First-principles data

We ran r²SCAN+rVV10 on CsCl$_3$ (#140) and found that its cell volume per atom is 33.5 A^3/atom.